Simulation summary

HSE06 on r2SCAN geometries gives a Zn atom (bonded to 5 O; 2.81 Å from the defect) at an O vacancy holding two H (charge +2; as one H on metal and a hydroxyl; the missing O was bonded to 3 Ga; nearest metals Ga at 1.9 Å, Ga at 2.0 Å, Ga at 2.1 Å, Zn at 3.0 Å and Ga at 3.1 Å) in amorphous Ga-Zn oxide (Ga:Zn = 5:1) (remark: such values missed their lab check; a learned potential made the glass) a ⁶⁷Zn NQCC (C_Q) of -8.3 MHz. r²SCAN predicts that a Zn atom (bonded to 4 O; 3.76 Å from the defect) at an O vacancy holding one H (charge +1; as H on metal; the missing O was bonded to 3 Ga; nearest metals Ga at 1.8 Å, Ga at 1.9 Å, Ga at 2.9 Å, Ga at 3.5 Å and Zn at 3.5 Å) in amorphous GaZnO_x (Ga/Zn = 2/1) (remark: such values missed their lab check; a learned potential made the glass) has a ⁶⁷Zn NQCC (C_Q) of -30.6 MHz and a quadrupolar asymmetry parameter η$_{Q}$ of 0.68. r2SCAN with semicore states predicts that a Zn atom (bonded to 4 O at 1.99 to 2.06 Å) in amorphous InZnO_x (In/Zn = 1/1) (defect-free, quenched sample 6) (remark: such values missed their lab check; a learned potential made the glass) has a ⁶⁷Zn NQCC (C_Q) of 37.0 MHz. LAK on r2SCAN geometries gives a Zn atom (bonded to 4 O at 1.84 to 2.24 Å) in amorphous GaZnO_x (Ga/Zn = 1/2) (defect-free, quenched sample 7) (remark: such values missed their lab check; a learned potential made the glass) a ⁶⁷Zn NQCC (C_Q) of 43.3 MHz. r²SCAN gives a Zn atom (bonded to 5 O; 2.64 Å from the defect) at interstitial H (charge +1; as a hydroxyl; nearest metals Zn at 2.4 Å, Zn at 2.5 Å, Zn at 2.5 Å, Zn at 2.6 Å and Zn at 2.6 Å) in amorphous InZnO_x (In/Zn = 1/5) (remark: such values missed their lab check; a learned potential made the glass; includes a lasting rearrangement of the glass) a ⁶⁷Zn NQCC (C_Q) of 15.6 MHz and a quadrupolar asymmetry parameter η$_{Q}$ of 0.46. r2SCAN with semicore states gives a Zn atom (bonded to 5 O at 1.99 to 2.15 Å) in amorphous InZnO_x (In/Zn = 1/2) (defect-free, quenched sample 5) (remark: such values missed their lab check; a learned potential made the glass) a ⁶⁷Zn NQCC (C_Q) of -5.9 MHz. HSE06 on r2SCAN geometries gives a Zn atom (bonded to 4 O; 3.36 Å from the defect) at an O vacancy (charge 0; the missing O was bonded to 2 In and 1 Zn; nearest metals Zn at 1.2 Å, In at 1.9 Å, In at 2.1 Å, Zn at 3.2 Å and Zn at 3.4 Å) in amorphous InZnO_x (In/Zn = 1/3) (remark: such values missed their lab check; a learned potential made the glass) a ⁶⁷Zn NQCC (C_Q) of 24.5 MHz. HSE06 on r2SCAN geometries gives a Zn atom (bonded to 4 O; 3.60 Å from the defect) at an O vacancy holding two H (charge 0; as two H on metals; the missing O was bonded to 4 Zn; nearest metals Zn at 1.8 Å, Zn at 2.1 Å, Zn at 2.4 Å, Zn at 2.8 Å and Ga at 3.4 Å) in amorphous In-Ga-Zn-O (In:Ga:Zn = 1:3:6) (remark: such values missed their lab check; a learned potential made the glass) a ⁶⁷Zn NQCC (C_Q) of 26.7 MHz. HSE06 on r2SCAN geometries gives a Zn atom (neighbours O at 1.94, 1.98 and 2.08 Å; H at 1.61 Å; nearest metal Ga at 2.87 Å; 1.61 Å from the defect) at an O vacancy with one H 2.7 Å away (charge -1; as H on metal; the missing O was bonded to 2 In and 1 Ga; the metals nearest to the vacant site are In at 1.5 Å, Ga at 1.7 Å, In at 2.9 Å, Zn at 3.2 Å and In at 3.3 Å) in amorphous In-Ga-Zn oxide (In:Ga:Zn = 3:1:1) (remark: such values missed their lab check; a learned potential made the glass; metals trap two of the electrons, and in HSE06 such forms are almost never as stable as charge +1; includes a lasting rearrangement of the glass; the sign means little, as η is near 1) a ⁶⁷Zn NQCC (C_Q) of -17.4 MHz and a quadrupolar asymmetry parameter η$_{Q}$ of 0.92. HSE06 on r2SCAN geometries predicts that a Zn atom (with a share of the trapped electrons; neighbours O at 1.93, 2.00 and 2.12 Å; nearest metal Ga at 2.56 Å; 1.77 Å from the defect) at an O vacancy (charge 0; the missing O was bonded to 1 Ga and 2 Zn; nearest metals Ga at 1.5 Å, Zn at 1.8 Å, Zn at 2.1 Å, Ga at 2.8 Å and Ga at 3.3 Å) in amorphous Ga-Zn oxide (Ga:Zn = 1:1) (remark: such values missed their lab check; a learned potential made the glass) has a ⁶⁷Zn NQCC (C_Q) of 21.3 MHz and a quadrupolar asymmetry parameter η$_{Q}$ of 0.64. HSE06 on r2SCAN geometries predicts that a Zn atom (bonded to 5 O; to 4 O without the defect; 3.62 Å from the defect) at an O vacancy with one H 2.8 Å away (charge -1; as H on metal; the missing O was bonded to 1 Ga and 2 Zn; the metals nearest to the vacant site are Zn at 1.5 Å, Ga at 1.6 Å, Zn at 1.9 Å, Zn at 3.2 Å and Zn at 3.5 Å) in amorphous GaZnO_x (Ga/Zn = 1/5) (remark: such values missed their lab check; a learned potential made the glass; metals trap two of the electrons, and in HSE06 such forms are almost never as stable as charge +1; the sign means little, as η is near 1) has a ⁶⁷Zn NQCC (C_Q) of 19.6 MHz. r2SCAN with semicore states gives a Zn atom (bonded to 4 O at 1.90 to 2.01 Å) in amorphous In-Ga-Zn-O (In:Ga:Zn = 5:1:3) (defect-free, quenched sample 5) (remark: such values missed their lab check; a learned potential made the glass) a ⁶⁷Zn NQCC (C_Q) of -17.9 MHz. LAK on r2SCAN geometries predicts that a Zn atom (bonded to 5 O; 3.37 Å from the defect) at interstitial H (charge -1; as H on metal; nearest metals Ga at 1.6 Å, Zn at 2.2 Å, Zn at 2.6 Å, Ga at 3.1 Å and Ga at 3.2 Å) in amorphous In-Ga-Zn-O (In:Ga:Zn = 1:2:1) (remark: such values missed their lab check; a learned potential made the glass; usually not the lowest form at this charge; includes a lasting rearrangement of the glass) has a ⁶⁷Zn NQCC (C_Q) of 24.4 MHz. LAK on r2SCAN geometries predicts that a Zn atom (bonded to 3 O; 3.96 Å from the defect) at interstitial H (charge -1; as a hydroxyl; nearest metals Zn at 2.5 Å, In at 2.6 Å, Zn at 2.9 Å, In at 2.9 Å and Zn at 3.4 Å) in amorphous In-Ga-Zn-O (In:Ga:Zn = 1:1:4) (remark: such values missed their lab check; a learned potential made the glass; metals trap two of the electrons, and in HSE06 such forms are almost never as stable as charge +1; includes a lasting rearrangement of the glass) has a ⁶⁷Zn NQCC (C_Q) of 60.9 MHz. LAK on r2SCAN geometries gives a Zn atom (neighbours O at 1.99, 2.00 and 2.03 Å; H at 1.73 Å; nearest metal Zn at 2.73 Å; 1.73 Å from the defect) at an O vacancy with one H 2.3 Å away (charge +1; as H on metal; the missing O was bonded to 1 In, 1 Ga and 1 Zn; the metals nearest to the vacant site are In at 2.1 Å, Zn at 2.4 Å, Ga at 3.3 Å, In at 3.5 Å and Zn at 3.7 Å) in low-density non-crystalline InGaZnO$_{4}$ (mass density 5.24 g/cm³) (remark: such values missed their lab check; a learned potential made the glass; includes a lasting rearrangement of the glass) a ⁶⁷Zn NQCC (C_Q) of 14.3 MHz and a quadrupolar asymmetry parameter η$_{Q}$ of 0.86. r2SCAN with semicore states predicts that a Zn atom (bonded to 4 O at 1.94 to 1.97 Å) in amorphous In-Ga-Zn-O (In:Ga:Zn = 2:1:3) (defect-free, quenched sample 6) (remark: such values missed their lab check; a learned potential made the glass) has a ⁶⁷Zn NQCC (C_Q) of 18.9 MHz. r²SCAN gives a Zn atom (bonded to 4 O; 2.77 Å from the defect) at an O vacancy holding two H (charge +2; as one H on metal and a hydroxyl; the missing O was bonded to 2 In and 1 Zn; nearest metals In at 1.8 Å, Zn at 2.5 Å, Zn at 2.7 Å, In at 2.8 Å and Zn at 3.2 Å) in amorphous In-Ga-Zn oxide (In:Ga:Zn = 2:1:2) (remark: such values missed their lab check; a learned potential made the glass; the structure isn't a minimum in HSE06; includes a lasting rearrangement of the glass) a ⁶⁷Zn NQCC (C_Q) of -22.4 MHz and a quadrupolar asymmetry parameter η$_{Q}$ of 0.55.